{"formula": "CaSrTeSe", "sg": "#160", "xc": "r2SCAN and r2SCAN+rVV10", "remark": "signs depend on the cell's orientation", "ionic contribution to the Pockels coefficient r33 [pm/V]": 0.38, "ionic contribution to the Pockels coefficient r13 [pm/V]": 0.13, "ionic contribution to the Pockels coefficient r22 [pm/V]": 0.06, "ionic contribution to the Pockels coefficient r51 [pm/V]": 0.08}
{"formula": "Al4Y4O11", "sg": "#1", "xc": "r²SCAN", "remark": "signs depend on the cell's orientation", "ionic contribution to the Pockels coefficient r33 [pm/V]": 1.52, "ionic contribution to the Pockels coefficient r23 [pm/V]": -0.72, "ionic contribution to the Pockels coefficient r11 [pm/V]": 0.75, "ionic contribution to the Pockels coefficient r61 [pm/V]": -0.32, "ionic contribution to the Pockels coefficient r13 [pm/V]": -0.87, "ionic contribution to the Pockels coefficient r51 [pm/V]": 0.77}
{"formula": "chalcopyrite SnMgP2", "xc": "r²SCAN", "remark": "signs depend on the cell's orientation", "ionic contribution to the Pockels coefficient r63 [pm/V]": 0.65, "ionic contribution to the Pockels coefficient r41 [pm/V]": 0.54}
{"formula": "cadmoselite (CdSe)", "xc": "r2SCAN and r2SCAN+rVV10", "remark": "signs depend on the cell's orientation", "ionic contribution to the Pockels coefficient r33 [pm/V]": -1.00, "ionic contribution to the Pockels coefficient r13 [pm/V]": 0.48, "ionic contribution to the Pockels coefficient r51 [pm/V]": 0.43}
{"formula": "In2SnTe4", "sg": "I-4", "xc": "r2SCAN and r2SCAN+rVV10", "remark": "signs depend on the cell's orientation", "ionic contribution to the Pockels coefficient r41 [pm/V]": -11.3, "ionic contribution to the Pockels coefficient r63 [pm/V]": 0.06, "ionic contribution to the Pockels coefficient r51 [pm/V]": -1.80, "ionic contribution to the Pockels coefficient r13 [pm/V]": -0.45}
{"formula": "Sn3In4O12", "sg": "#1", "xc": "r²SCAN", "remark": "signs depend on the cell's orientation", "ionic contribution to the Pockels coefficient r33 [pm/V]": -0.44, "ionic contribution to the Pockels coefficient r11 [pm/V]": -0.33, "ionic contribution to the Pockels coefficient r53 [pm/V]": 0.33, "ionic contribution to the Pockels coefficient r13 [pm/V]": -0.20, "ionic contribution to the Pockels coefficient r31 [pm/V]": 0.14, "ionic contribution to the Pockels coefficient r51 [pm/V]": -0.13}
{"formula": "GaZn2SbO6", "sg": "#146", "xc": "r²SCAN", "remark": "signs depend on the cell's orientation", "ionic contribution to the Pockels coefficient r13 [pm/V]": -0.55, "ionic contribution to the Pockels coefficient r51 [pm/V]": -0.25, "ionic contribution to the Pockels coefficient r11 [pm/V]": -0.19, "ionic contribution to the Pockels coefficient r22 [pm/V]": 0.33, "ionic contribution to the Pockels coefficient r33 [pm/V]": 0.09, "ionic contribution to the Pockels coefficient r41 [pm/V]": -0.06}
{"formula": "HfO2", "sg": "#29", "xc": "r²SCAN", "remark": "signs depend on the cell's orientation", "ionic contribution to the Pockels coefficient r13 [pm/V]": 5.72, "ionic contribution to the Pockels coefficient r33 [pm/V]": -4.99, "ionic contribution to the Pockels coefficient r23 [pm/V]": 1.84, "ionic contribution to the Pockels coefficient r51 [pm/V]": 1.05, "ionic contribution to the Pockels coefficient r42 [pm/V]": 0.71}
{"formula": "Al5C3N", "sg": "#186", "xc": "r²SCAN", "remark": "signs depend on the cell's orientation", "ionic contribution to the Pockels coefficient r33 [pm/V]": -1.13, "ionic contribution to the Pockels coefficient r13 [pm/V]": -0.15, "ionic contribution to the Pockels coefficient r51 [pm/V]": 0.00}
{"formula": "RbSb(SO4)F2", "sg": "Pna21", "xc": "r²SCAN", "remark": "signs depend on the cell's orientation", "ionic contribution to the Pockels coefficient r42 [pm/V]": 3.12, "ionic contribution to the Pockels coefficient r33 [pm/V]": 1.87, "ionic contribution to the Pockels coefficient r23 [pm/V]": 0.86, "ionic contribution to the Pockels coefficient r51 [pm/V]": 1.07, "ionic contribution to the Pockels coefficient r13 [pm/V]": 0.07}
{"formula": "SrBr2·6H2O", "sg": "#150", "xc": "r2SCAN and r2SCAN+rVV10", "remark": "signs depend on the cell's orientation", "ionic contribution to the Pockels coefficient r11 [pm/V]": -0.58, "ionic contribution to the Pockels coefficient r41 [pm/V]": -0.64}
{"formula": "Be3ZnTe4", "sg": "#215", "xc": "r²SCAN", "remark": "signs depend on the cell's orientation", "ionic contribution to the Pockels coefficient r41 [pm/V]": 0.50}